First-principles data

bixbyite (Ia-3) Y2O3 with a hydroxylated (111) face carrying bridging OH at an areal density of 3.1 nm⁻², C atom (in C6H6N; bonded to H and 2 C, and to Y of the surface; one of 2 alike) of the adsorbed product of the step OH* + aniline → NHPh* + H2O, at a coverage of 0.52/nm²; PBEsol ΔSCF on r2SCAN+rVV10 geometries (remark: its lab check passed, but had no case like this; the product may have lower forms); C 1s core-electron binding energy (CEBE) from the adsorbate-free substrate's vacuum level on a scale anchored to one measured line 288.39 eV
cyclo[CCHCHCHCHCH]* → cyclo[CCCHCHCHCH]* + H* on Ir(111); harmonic transition-state theory on optB88-vdW//rev-vdW-DF2 (remark: the same calculation in rev-vdW-DF2 missed its lab check on barriers); log10 k_fwd (s⁻¹) at 200 °C 5.6; log10 k_fwd (s⁻¹) at 300 °C 7.1; log10 k_fwd (s⁻¹) at 400 °C 8.1; log10 of the reverse rate coefficient in s⁻¹ per surface site at 300 °C, for unit coverages of the reacting species 5.6
second transition state in the aqueous cleavage of the Si-N bond of Si(OSiH3)2(NH2)-NHSiH3 (a cluster model of silicon oxynitride) by water (helped by H3PO4), 3 further explicit waters, etchant at 1 mol/L, associative path; at this point: H transfer; B3LYP-D4/C-PCM; Si–N_LG distance (LG: leaving group) 1.803 Å; magnitude of the imaginary wavenumber 967 1/cm
gaseous RuO2F, name: fluorodioxoruthenium; B2GP-PLYP-D3(BJ)//ωB97X-D3(BJ); quartet-state electronic energy with respect to the doublet state 0.78 eV